Computed values

Within transition-state theory on HSE06-D3(BJ)//r2SCAN+rVV10, the etch step F2(g) → F (on the site's neighbour Si) + F (on the site's own Si), with the surface's Si-Si parted (the first reaction of F2 near the Si-Si back bond of (*Si)(*SiH)SiF2; once the site has reacted with 1 HF) on H/Si(110) at a coverage of one H on every top-layer Si atom (in-plane cell area of 1.25 nm²) (remark: r2SCAN+rVV10 missed its lab check on barriers; another bond may react more easily; its electronic state is in doubt; the saddle may be that of another motion) is found to have a log10 of the rate of crossing the barrier in s⁻¹ (from the gas at 1 Torr, per free site, 25 °C) of 3.8, a log10 of the rate of crossing the barrier in s⁻¹ (from the gas at 1 Torr, per free site, 250 °C) of 3.9 and a log10 of the rate of crossing the barrier in s⁻¹ (from the gas at 1 Torr, per free site, 600 °C) of 4.1.
The etch step (*Ge)GeCl3 + HF(g) → *GeH + GeCl3F(g) (HF breaking the last Ge-Ge back bond) on Ge(111), with one H on each top Ge atom (1.25 nm² cell) was studied in transition-state theory on rev-vdW-DF2//r2SCAN+rVV10 (remark: r2SCAN+rVV10 missed its lab check on barriers), where its log10 of the rate of crossing the barrier in s⁻¹ (from the gas at 1 Torr, per free site, 25 °C) equals -27.8, its log10 of the rate of crossing the barrier in s⁻¹ (from the gas at 1 Torr, per free site, 250 °C) equals -14.8, its log10 of the rate of crossing the barrier in s⁻¹ (from the gas at 1 Torr, per free site, 600 °C) equals -7.7, its log10 of the rate constant of crossing the barrier in s⁻¹ (from the adsorbed state, 25 °C) equals -22.4 and its log10 of the rate constant of crossing the barrier in s⁻¹ (from the adsorbed state, 250 °C) equals -7.8.
The reaction O-H* + SiHMe3 → O-SiMe3* + H2 (first ligand exchange) on α-cristobalite SiO2(101) with 4.9 single silanols per nm² (1.63 nm² cell) was studied in transition-state theory on HSE06-D3(BJ)//r2SCAN+rVV10 with a ωB97M-V cluster correction (remark: r2SCAN+rVV10 missed its lab check on barriers), where its log10 of the rate of crossing the barrier in s⁻¹ (from the gas at 1 Torr, per free site, 100 °C) equals -16.0, its log10 of the rate of crossing the barrier in s⁻¹ (from the gas at 1 Torr, per free site, 200 °C) equals -12.4, its log10 of the rate of crossing the barrier in s⁻¹ (from the gas at 1 Torr, per free site, 300 °C) equals -10.0, its log10 of the rate of crossing the barrier in s⁻¹ (from the gas at 1 Torr, per free site, 400 °C) equals -8.3, its log10 of the rate constant of crossing the barrier in s⁻¹ (from the adsorbed state, 100 °C) equals -10.5 and its log10 of the rate constant of crossing the barrier in s⁻¹ (from the adsorbed state, 200 °C) equals -5.8.
Within transition-state theory on rev-vdW-DF2//r2SCAN+rVV10, the etch step (*GeH)(*Si)2Si(OH) + H2O(g) → (*GeH)(*Si)Si(OH)2 + *SiH (H2O breaking the Si-Si back bond) on Si0.5Ge0.5(100), with OH on each dimer's Si and H on its Ge, on alternate sides of the row (at a site where one Si atom starts bonded to O at 1.66, Si at 2.35, Si at 2.37, Ge at 2.47 Å, 1.22 nm² cell) (remark: r2SCAN+rVV10 missed its lab check on barriers; one random arrangement of the alloy) is found to have a log10 of the rate of crossing the barrier in s⁻¹ (from the gas at 1 Torr, per free site, 25 °C) of -15.5, a log10 of the rate of crossing the barrier in s⁻¹ (from the gas at 1 Torr, per free site, 250 °C) of -8.1, a log10 of the rate of crossing the barrier in s⁻¹ (from the gas at 1 Torr, per free site, 600 °C) of -4.1, a log10 of the rate constant of crossing the barrier in s⁻¹ (from the adsorbed state, 25 °C) of -14.5, a log10 of the rate constant of crossing the barrier in s⁻¹ (from the adsorbed state, 250 °C) of -3.2 and a log10 of the rate constant of crossing the barrier in s⁻¹ (from the adsorbed state, 600 °C) of 2.7.